- gaseous BCl(OEt)⁻, singlet, in loosely held pieces, anion of: chloro(ethoxo)boron: ωB97X-D3(BJ) charge on the B atom from Hirshfeld population analysis (HPA) -0.10 e, charge on the Cl atom from Hirshfeld population analysis (HPA) -0.80 e
- aqueous deprotonation with ligand loss [FeCl2(H2O)4]⁺ → [FeCl2(OH)(H2O)2] + H2O + H⁺: PBE0-D3(BJ)/SMD//B3LYP-D4 with 12 explicit outer waters (remark: the same calculation in ωB97M-V/SMD missed its lab check; the method's mean absolute error on like measurements is 2.2 log units) dissociation constant (pKa, 25 °C) 1.0
- AlH(CH3)2Br* decomposition to AlH(CH3)Br* + CH3* on an Al-terminated γ-TiAl(110) slab: RPBE//rev-vdW-DF2 (remark: this method puts whole depositions too far uphill; a bond is so stretched that an adsorbate may be little more than its pieces) ΔE of reaction with adsorbates at infinite separation -0.28 eV
- wurtzite ZnO in P63mc, Ga on Zn's site next to a vacancy of Zn, charge 0, spin 1/2, about C1 symmetry, nucleus: O with 4 Zn at 1.96 to 1.99 Å, 3.01 Å from the atom with the most spin, the higher in isotropic coupling's size of 2 such: HSE06 local p-channel spin population (PAW-sphere projection) 0.029 electrons
- amorphous oxide with a metal composition of In:Ga:Zn = 1:2:1, O atom (bonded to 2 Ga and 2 Zn at 1.88 to 2.03 Å), defect-free, quenched sample 1: r2SCAN with semicore states (remark: such values missed their lab check; a learned potential made the glass; the sign means little, as η is near 1) oxygen-17 quadrupolar coupling C_Q -1.99 MHz
- the reaction MoO2I2(g) + Si2H6(g) → Mo(s) + 2 SiO(g) + 3 H2(g) + 2 I(g): r2SCAN+rVV10//rev-vdW-DF2 (remark: this method missed its lab check, putting depositions too far uphill) reaction energy from total electronic energies 5.98 eV, free energy of reaction, ΔG_r, at 200 °C and a partial pressure of 1 bar for each gas 3.07 eV, free energy of reaction, ΔG_r, at 300 °C and a partial pressure of 1 bar for each gas 2.50 eV, free energy of reaction, ΔG_r, at 400 °C and a partial pressure of 1 bar for each gas 1.93 eV
- aqueous conversion of [Zr(CH4N2O)(OH)4(H2O)] (distorted octahedral, singlet, ligand bound by 1 carbonyl O) to [Zr(CH4N2O)(OH)4] (trigonal bipyramidal, singlet, ligand bound by 1 carbonyl O), balanced by liquid water; ligand, in any protonation state: urea: ωB97M-V/SMD//B3LYP-D4 with no outer waters (remark: not checked against measurements) Gibbs energy change under standard-state conditions at 25 °C 10.1 kJ mol⁻¹
- the gas-phase dissociation MnOBr⁺ (rearranged) → MnO⁺ + Br: ωB97M-V//ωB97X-D3(BJ) (remark: not checked against measurements; spin-contaminated) dissociation energy D_0 2.20 eV